Calculated properties

Formula; Space group; Case; Method; Remark; Formation energy from the elements [eV/atom]
InGeP; P3m1, No. 156; -; RPA@r2SCAN; -; 0.07
Rb2ZnPo2; Ibam, No. 72; -; r²SCAN; -; -0.89
Ni2Cu4Al intermetallic; C2/m, No. 12; -; GGA-PBEsol; -; -0.15
titanium tungsten germanide (TiWGe); P4/nmm, No. 129; -; PET-OMat-S (machine-learned potential); -; -0.29
Sn3PtS6Se2; C2/m, No. 12; -; LDA; doubtful: it includes the strain energy of another functional's geometry; -0.52
Mn2Rh3Bi intermetallic; P-3m1, No. 164; -; PET-OMat-S (machine-learned potential); -; -0.10
Sr3Ca3Sn10 intermetallic; C2, No. 5; -; OFR2; doubtful: it includes the strain energy of another functional's geometry; -0.56
Ge2SnTe4; C2/m; -; LDA; -; -0.09
tin lead sulfide (Sn2PbS3); I4/mmm, No. 139; -; HSE; doubtful: it includes the strain energy of another functional's geometry; -0.41
Ca2ZnIn2 intermetallic; C2/m, No. 12; -; r²SCAN; -; -0.48
cesium rubidium selenide (Cs3RbSe2); I-42d, No. 122; -; GGA-PBEsol; -; -1.08
Ir2InB; Cmcm; -; PET-OMat-S (machine-learned potential); -; -0.16
sodium zinc tin selenide (Na2ZnSnSe4); I-42m, No. 121; ordered, space group I-42m, 33% unlike pairs; MACE-MPA-0 (machine-learned potential); -; -0.70
MgRuIrSn intermetallic; F-43m, No. 216; -; MS-B86bl; -; -0.29
Cd8S5Se2Te; P3m1, No. 156; -; PET-OMat-S (machine-learned potential); -; -0.60
Sc2ZrNiCu2Ga3; Ima2; -; r²SCAN; -; -0.59